Calculated properties

At the r2SCAN meta-GGA level, PmAlO3 in I4/mcm (remark: 4f moments left out) shows a magnetization M of 0.00 Bohr magnetons per atom.
According to r2SCAN+rVV10, TlHoTe2 in R-3m (remark: 4f moments left out) has a magnetization M of 0.00 Bohr magnetons per atom.
At the r2SCAN+U level, K7Mo3O13 in P-1 (remark: the magnetic order is undecided) shows a magnetization M of 0.04 Bohr magnetons per atom.
At the r2SCAN+rVV10 level, InGa2S3 in C2/c shows a magnetization M of 0.00 Bohr magnetons per atom.
At the r2SCAN meta-GGA level, Li2Ni2B in P4/mbm shows a magnetization M of 0.00 Bohr magnetons per atom.
According to r2SCAN meta-GGA, W8O23(O2) in P1 has a magnetization M of 0.00 Bohr magnetons per atom.
At the HSE06 hybrid DFT level, beta-hafnium molybdate shows a magnetization M of 0.00 Bohr magnetons per atom.
At the r2SCAN meta-GGA level, lithium pentafluoroorthotellurate in P-1 shows a magnetization M of 0.00 Bohr magnetons per atom.
According to r2SCAN meta-GGA, Ca4HfGeO8 in P2_1/m has a magnetization M of 0.00 Bohr magnetons per atom.
At the r2SCAN meta-GGA level, Cu16SiB16S31 in P2 shows a magnetization M of 0.00 Bohr magnetons per atom.
At the r2SCAN meta-GGA level, ruthenium monoboride in P6_3/mmc shows a magnetization M of 0.00 Bohr magnetons per atom.
According to r2SCAN meta-GGA, CoV3N4 in P6_3/mmc (remark: the magnetic order is undecided) has a magnetization M of 0.25 Bohr magnetons per atom.